Computed values

compound & symmetry & system & theory & remark & surface energy σ [J/m2] \\
\hline
FrCdP & P4/nmm, tetragonal & (100) face, 6.7 Å slab & PET-MAD-S 1.6+D3(BJ) (machine-learned potential) & - & 0.5 \\
Ca2AgN & Cmcm & (001) surface, 14.6 Å film & PBEsol & - & 0.6 \\
IrCoNiAl$_{3}$ & Amm2, orthorhombic & (010) face, 6.2 Å slab & r2SCAN & - & 2.0 \\
WIr$_{2}$Al$_{8}$ & Immm, orthorhombic & (001) face, 11.0 Å slab & PBEsol & - & 2.0 \\
NbPd$_{2}$ & I4/mmm, tetragonal & (110) face, 9.4 Å slab & LDA (VWN) & doubtful: it includes the strain energy of another functional's geometry & 2.1 \\
ZrTi$_{4}$ & I4/m, tetragonal & (110) face, 13.9 Å slab & optB88-vdW & doubtful: it includes the strain energy of another functional's geometry & 2.1 \\
CaScTiPt2 & I-4m2 & (100) surface, 10.9 Å film & HSE06 & doubtful: it includes the strain energy of another functional's geometry & 1.4 \\
MgCuAs & P6$_{3}$mc, hexagonal & (10$\bar{1}$0) face, 7.1 Å slab & r²SCAN+rVV10 & - & 1.3 \\
Rh$_{2}$CoAl$_{3}$ & P4/mmm, tetragonal & (110) face, 8.3 Å slab & LDA (VWN) & doubtful: it includes the strain energy of another functional's geometry & 2.3 \\
In$_{4}$PAs$_{3}$ & Cm, monoclinic & (010) face, 10.7 Å slab & PBEsol & - & 0.6 \\
La$_{2}$HfZrPt$_{2}$ & Ibam, orthorhombic & (001) face, 7.0 Å slab & PBEsol & - & 1.4 \\
Ti$_{2}$CAs & R$\bar{3}$m, rhombohedral & (11$\bar{2}$0) face, 6.3 Å slab & PET-OMAD-S (machine-learned potential) & - & 2.2 \\
MoPt$_{2}$Cu & P4/mmm, tetragonal & (110) face, 5.8 Å slab & r2SCAN & - & 2.5 \\
LaPd$_{5}$Ag$_{2}$ & I4/mmm, tetragonal & (100) face, 10.4 Å slab & r2SCAN & - & 1.3 \\
FrAlPo$_{2}$ & C2/c, monoclinic & (001) face, 12.3 Å slab & PBEsol & - & 0.3 \\
Au$_{2}$Cu & I4/mmm, tetragonal & (001) face, 11.0 Å slab & MACE-MPA-0 (machine-learned potential) & - & 0.7 \\
GaAlP2 & P21/m & (001) surface, 12.9 Å film & r²SCAN+D4 & - & 0.5 \\
MgCdHgS3 & Imm2 & (010) surface, 10.3 Å film & HSE06 & - & 0.4 \\
MgHfAs2 & R3m & (11-20) surface, 9.5 Å film & r2SCAN & - & 1.1 \\
HfV$_{2}$Ga$_{4}$ & I4/mmm, tetragonal & (101) face, 8.0 Å slab & r2SCAN & - & 1.6 \\
Rh5Pt2 & I4/mmm & (100) surface, 4.0 Å film & BLYP & doubtful: it includes the strain energy of another functional's geometry & 1.7 \\
AlB5N6 & C2 & (100) surface, 11.9 Å film & r2SCAN & doubtful: the cell isn't fully relaxed & 2.3 \\
Al$_{2}$S$_{3}$ & C2/m, monoclinic & (100) face, 7.4 Å slab & rev-vdW-DF2 & doubtful: it includes the strain energy of another functional's geometry & 0.3 \\
Ag$_{7}$Al & I4/mmm, tetragonal & (100) face, 6.1 Å slab & LDA & doubtful: it includes the strain energy of another functional's geometry & 1.4 \\